First-principles data

formula	space group	system	method	remark	theoretical surface bandgap Eg [eV]
Ag2NiCr2S6	C2/m	(100) surface, ending in S over 2 S	DFT (r2SCAN)	-	0.44
perovskite TlCrO3	-	(121)-oriented surface, O termination above 2 O	r2SCAN+U	-	0.39
orthorhombic bismuth chromium oxide (Bi6Cr2O15)	Ccc2, #37	(010)-oriented surface, O termination above Bi	DFT (r2SCAN)	-	2.53
rocksalt sodium bromide	Fm-3m, #225	(210)-oriented surface, NaBr termination above NaBr	r2SCAN+rVV10	-	4.99
monoclinic ZnSO4·H2O	C2/c, #15	(11-1)-oriented surface, O termination above SOH	DFT (r2SCAN)	-	4.39
orthorhombic strontium hafnium oxide (Sr3Hf2O7)	Ccce, #68	(110)-oriented surface, O (out of SrO2) termination above SrO (out of SrO2) and HfO	DFT (r2SCAN)	-	3.83
C4H6DyFO6	C2/m	(11-1) surface, ending in half a plane of H4O2 over H	r2SCAN+rVV10	4f levels left out	4.92
triclinic Ag3SbF12	P-1, #2	(110)-oriented surface, F termination above F and 2 F	DFT (r2SCAN)	-	0.22